First-principles data

Formula, Symmetry, System, Method, Result
TiNb2, P21/m, spin-orbit: if heavy, r2SCAN meta-GGA, "logarithmic mean energy of the phonons that couple in r2SCAN, with any correction for spin-orbit coupling 13.9 meV; London penetration depth without defects in r2SCAN, with any correction for spin-orbit coupling 61 nm; coherence length without defects in r2SCAN, with any correction for spin-orbit coupling 14 nm; spread of the superconducting gap over the Fermi surface in r2SCAN, with any correction for spin-orbit coupling 21 %; product of λ and the phonons' mean square energy in r2SCAN, with any correction for spin-orbit coupling 332 meV²"
strontium disilicide, P63/mmc, spin-orbit: if heavy, r2SCAN meta-GGA, "logarithmic mean energy of the phonons that couple in r2SCAN, with any correction for spin-orbit coupling 19.8 meV; London penetration depth without defects in r2SCAN, with any correction for spin-orbit coupling 54 nm; coherence length without defects in r2SCAN, with any correction for spin-orbit coupling 1601 nm; product of λ and the phonons' mean square energy in r2SCAN, with any correction for spin-orbit coupling 353 meV²"
GaAl4B6, R-3m, spin-orbit: if heavy, r2SCAN meta-GGA, "logarithmic mean energy of the phonons that couple in r2SCAN, with any correction for spin-orbit coupling 25.4 meV; London penetration depth without defects in r2SCAN, with any correction for spin-orbit coupling 30 nm; coherence length without defects in r2SCAN, with any correction for spin-orbit coupling 131 nm; spread of the superconducting gap over the Fermi surface in r2SCAN, with any correction for spin-orbit coupling 71 %; product of λ and the phonons' mean square energy in r2SCAN, with any correction for spin-orbit coupling 1348 meV²"
ZrNbCu, P4/nmm, spin-orbit: if heavy, r2SCAN meta-GGA, "logarithmic mean energy of the phonons that couple in r2SCAN, with any correction for spin-orbit coupling 15.5 meV; London penetration depth without defects in r2SCAN, with any correction for spin-orbit coupling 51 nm; coherence length without defects in r2SCAN, with any correction for spin-orbit coupling 79 nm; spread of the superconducting gap over the Fermi surface in r2SCAN, with any correction for spin-orbit coupling 63 %; product of λ and the phonons' mean square energy in r2SCAN, with any correction for spin-orbit coupling 222 meV²"
palladium triphosphide, Im-3, spin-orbit: if heavy, r2SCAN meta-GGA, "logarithmic mean energy of the phonons that couple in r2SCAN, with any correction for spin-orbit coupling 29.4 meV; London penetration depth without defects in r2SCAN, with any correction for spin-orbit coupling 100 nm; coherence length without defects 36 nm; spread of the superconducting gap over the Fermi surface in r2SCAN, with any correction for spin-orbit coupling 42 %; product of λ and the phonons' mean square energy in r2SCAN, with any correction for spin-orbit coupling 847 meV²"
MgSc5S6, P-3m1, spin-orbit: if heavy, r2SCAN meta-GGA, "logarithmic mean energy of the phonons that couple in r2SCAN, with any correction for spin-orbit coupling 17.6 meV; London penetration depth without defects in r2SCAN, with any correction for spin-orbit coupling 60 nm; coherence length without defects in r2SCAN, with any correction for spin-orbit coupling 71 nm; spread of the superconducting gap over the Fermi surface in r2SCAN, with any correction for spin-orbit coupling 47 %; product of λ and the phonons' mean square energy in r2SCAN, with any correction for spin-orbit coupling 309 meV²"
TiMo2, P-3m1, spin-orbit: if heavy, r2SCAN meta-GGA, "logarithmic mean energy of the phonons that couple in r2SCAN, with any correction for spin-orbit coupling 21.9 meV; London penetration depth without defects in r2SCAN, with any correction for spin-orbit coupling 40 nm; coherence length without defects in r2SCAN, with any correction for spin-orbit coupling 228 nm; spread of the superconducting gap over the Fermi surface in r2SCAN, with any correction for spin-orbit coupling 66 %; product of λ and the phonons' mean square energy in r2SCAN, with any correction for spin-orbit coupling 298 meV²"
ScMo2C3, P63/mmc, spin-orbit: if heavy, r2SCAN meta-GGA, "logarithmic mean energy of the phonons that couple in r2SCAN, with any correction for spin-orbit coupling 37.9 meV; London penetration depth without defects in r2SCAN, with any correction for spin-orbit coupling 60 nm; coherence length without defects in r2SCAN, with any correction for spin-orbit coupling 42 nm; spread of the superconducting gap over the Fermi surface in r2SCAN, with any correction for spin-orbit coupling 32 %; product of λ and the phonons' mean square energy in r2SCAN, with any correction for spin-orbit coupling 1558 meV²"
ZrNb12N, I4/mmm, spin-orbit: if heavy, r2SCAN meta-GGA, "logarithmic mean energy of the phonons that couple in r2SCAN, with any correction for spin-orbit coupling 12.8 meV; London penetration depth without defects in r2SCAN, with any correction for spin-orbit coupling 50 nm; coherence length without defects in r2SCAN, with any correction for spin-orbit coupling 18 nm; spread of the superconducting gap over the Fermi surface in r2SCAN, with any correction for spin-orbit coupling 33 %; product of λ and the phonons' mean square energy in r2SCAN, with any correction for spin-orbit coupling 360 meV²; thermodynamic critical field at 0 K 268 mT"
BaAlGe3, I4mm, spin-orbit: if heavy, r2SCAN meta-GGA, "logarithmic mean energy of the phonons that couple in r2SCAN, with any correction for spin-orbit coupling 11.8 meV; London penetration depth without defects in r2SCAN, with any correction for spin-orbit coupling 44 nm; coherence length without defects in r2SCAN, with any correction for spin-orbit coupling 504 nm; spread of the superconducting gap over the Fermi surface in r2SCAN, with any correction for spin-orbit coupling 38 %; product of λ and the phonons' mean square energy in r2SCAN, with any correction for spin-orbit coupling 131 meV²; depairing current density without defects 10 MA/cm²"
Ti2Nb4O, C2/m, spin-orbit: if heavy, r2SCAN meta-GGA, "logarithmic mean energy of the phonons that couple in r2SCAN, with any correction for spin-orbit coupling 14.6 meV; London penetration depth without defects in r2SCAN, with any correction for spin-orbit coupling 52 nm; coherence length without defects 24 nm; spread of the superconducting gap over the Fermi surface in r2SCAN, with any correction for spin-orbit coupling 26 %; product of λ and the phonons' mean square energy in r2SCAN, with any correction for spin-orbit coupling 447 meV²"
CoBeB3, Pmn21, spin-orbit: if heavy, r2SCAN meta-GGA, "logarithmic mean energy of the phonons that couple in r2SCAN, with any correction for spin-orbit coupling 33.6 meV; London penetration depth without defects in r2SCAN, with any correction for spin-orbit coupling 91 nm; coherence length without defects in r2SCAN, with any correction for spin-orbit coupling 5 nm; spread of the superconducting gap over the Fermi surface in r2SCAN, with any correction for spin-orbit coupling 33 %; product of λ and the phonons' mean square energy in r2SCAN, with any correction for spin-orbit coupling 2127 meV²"
BeAl4, I4/m, spin-orbit: if heavy, r2SCAN meta-GGA, "logarithmic mean energy of the phonons that couple in r2SCAN, with any correction for spin-orbit coupling 28.9 meV; London penetration depth without defects in r2SCAN, with any correction for spin-orbit coupling 20 nm; coherence length without defects in r2SCAN, with any correction for spin-orbit coupling 419 nm; spread of the superconducting gap over the Fermi surface in r2SCAN, with any correction for spin-orbit coupling 28 %; product of λ and the phonons' mean square energy in r2SCAN, with any correction for spin-orbit coupling 558 meV²"
LaB, Cmcm, spin-orbit: if heavy, r2SCAN meta-GGA, "logarithmic mean energy of the phonons that couple in r2SCAN, with any correction for spin-orbit coupling 14.7 meV; London penetration depth without defects in r2SCAN, with any correction for spin-orbit coupling 53 nm; coherence length without defects in r2SCAN, with any correction for spin-orbit coupling 242 nm; spread of the superconducting gap over the Fermi surface in r2SCAN, with any correction for spin-orbit coupling 80 %; product of λ and the phonons' mean square energy in r2SCAN, with any correction for spin-orbit coupling 436 meV²"
molybdenum tetraboride, R-3m, spin-orbit: if heavy, r2SCAN meta-GGA, "logarithmic mean energy of the phonons that couple in r2SCAN, with any correction for spin-orbit coupling 39.8 meV; product of λ and the phonons' mean square energy in r2SCAN, with any correction for spin-orbit coupling 929 meV²"
CaAl4Ti5N10, P3m1, spin-orbit: if heavy, r2SCAN meta-GGA, "logarithmic mean energy of the phonons that couple in r2SCAN, with any correction for spin-orbit coupling 26.9 meV; London penetration depth without defects in r2SCAN, with any correction for spin-orbit coupling 88 nm; coherence length without defects in r2SCAN, with any correction for spin-orbit coupling 14 nm; spread of the superconducting gap over the Fermi surface in r2SCAN, with any correction for spin-orbit coupling 21 %; product of λ and the phonons' mean square energy in r2SCAN, with any correction for spin-orbit coupling 1335 meV²"
Zr2Nb2Zn, I4/mmm, spin-orbit: if heavy, r2SCAN meta-GGA, "logarithmic mean energy of the phonons that couple in r2SCAN, with any correction for spin-orbit coupling 14.7 meV; London penetration depth without defects in r2SCAN, with any correction for spin-orbit coupling 58 nm; coherence length without defects in r2SCAN, with any correction for spin-orbit coupling 25 nm; spread of the superconducting gap over the Fermi surface in r2SCAN, with any correction for spin-orbit coupling 38 %; product of λ and the phonons' mean square energy in r2SCAN, with any correction for spin-orbit coupling 282 meV²; depairing current density without defects 120 MA/cm²"
Nb4C2NCl2, P-3m1, spin-orbit: if heavy, r2SCAN meta-GGA, "logarithmic mean energy of the phonons that couple in r2SCAN, with any correction for spin-orbit coupling 20.5 meV; London penetration depth without defects in r2SCAN, with any correction for spin-orbit coupling 80 nm; coherence length without defects in r2SCAN, with any correction for spin-orbit coupling 15 nm; spread of the superconducting gap over the Fermi surface in r2SCAN, with any correction for spin-orbit coupling 52 %; product of λ and the phonons' mean square energy in r2SCAN, with any correction for spin-orbit coupling 933 meV²"
ordered Zr0.75Ti0.25N, I4/mmm, spin-orbit: if heavy, r2SCAN meta-GGA, "logarithmic mean energy of the phonons that couple in r2SCAN, with any correction for spin-orbit coupling 22.0 meV; London penetration depth without defects 36 nm; coherence length without defects in r2SCAN, with any correction for spin-orbit coupling 30 nm; spread of the superconducting gap over the Fermi surface in r2SCAN, with any correction for spin-orbit coupling 33 %; product of λ and the phonons' mean square energy in r2SCAN, with any correction for spin-orbit coupling 1137 meV²"